Computed values

Task: estimate the r2SCAN result for monoclinic Zr2CuSb (P21/m).
Answer: density of states at the Fermi level 0.71 per eV per atom

Q: What does r2SCAN give for orthorhombic Mn2Zn6Ga (Fmmm)?
A: The density of states at the Fermi level is 0.36 per eV per atom.

Q: What does r2SCAN give for tetragonal Sc12HfIn3 (P4/mmm)?
A: The density of states at the Fermi level is 0.71 per eV per atom.

Q: What does r2SCAN give for tetragonal NaIrIn5 (P4/mmm)?
A: The density of states at the Fermi level is 0.35 per eV per atom.

Task: estimate the r2SCAN result for Mg3Pt12Sb (P4/mmm).
Answer: density of states at the Fermi level 0.74 per eV per atom

Task: estimate the r2SCAN result for orthorhombic MnRhPt14 (Amm2).
Answer: density of states at the Fermi level 1.52 per eV per atom

Q: What does r2SCAN give for Y2FeSi2 (C2/m)?
A: The density of states at the Fermi level is 0.41 per eV per atom.

Task: estimate the r2SCAN result for tetragonal SrPt2ZnIn (I-4m2).
Answer: density of states at the Fermi level 0.39 per eV per atom

Task: estimate the r2SCAN result for tetragonal Hf4Ru5Sn (P4/mmm).
Answer: density of states at the Fermi level 0.13 per eV per atom

Task: estimate the r2SCAN result for rhombohedral Zr3Co8Al (R3m).
Answer: density of states at the Fermi level 0.93 per eV per atom

Task: estimate the r2SCAN result for tetragonal ScHfIn2 (P4/mmm).
Answer: density of states at the Fermi level 0.52 per eV per atom

Q: What does r2SCAN give for hexagonal Ca5FePb3 (P63/mcm)?
A: The density of states at the Fermi level is 0.46 per eV per atom.

Task: estimate the r2SCAN result for orthorhombic CeCrB4 (Pbam).
Answer: density of states at the Fermi level 0.62 per eV per atom

Q: What does r2SCAN give for cubic Nb6FeCo (Pm-3)?
A: The density of states at the Fermi level is 0.92 per eV per atom.

Task: estimate the r2SCAN result for Sc2HfAlN (P4/mmm).
Answer: density of states at the Fermi level 0.49 per eV per atom

Task: estimate the r2SCAN result for monoclinic Pd7In5 (C2/m).
Answer: density of states at the Fermi level 0.35 per eV per atom

Task: estimate the r2SCAN result for tetragonal YMn2Ga5 (I4/mmm).
Answer: density of states at the Fermi level 0.27 per eV per atom

Q: What does r2SCAN give for monoclinic Sc2MnGe2 (C2/m)?
A: The density of states at the Fermi level is 0.31 per eV per atom.

Q: What does r2SCAN give for orthorhombic Y3Au4In2 (Amm2)?
A: The density of states at the Fermi level is 0.59 per eV per atom.

Task: estimate the r2SCAN result for tetragonal CaYIn6 (P4/mmm).
Answer: density of states at the Fermi level 0.49 per eV per atom

Task: estimate the r2SCAN result for hexagonal scandium monotelluride (P63/mmc).
Answer: density of states at the Fermi level 0.59 per eV per atom

Q: What does r2SCAN give for orthorhombic La2Cu5Zn (Cmcm)?
A: The density of states at the Fermi level is 0.55 per eV per atom.

Q: What does r2SCAN give for Sc4AuAsSe2 (P2/m)?
A: The density of states at the Fermi level is 0.57 per eV per atom.

Q: What does r2SCAN give for monoclinic LaCuZn11 (C2/m)?
A: The density of states at the Fermi level is 0.24 per eV per atom.